Calculated properties

formula & space group & functional & computed VBM–CBM gap [eV] \\
\hline
CrMo2WPt4Pd4 & Pmm2 & PBEsol & 0.0 \\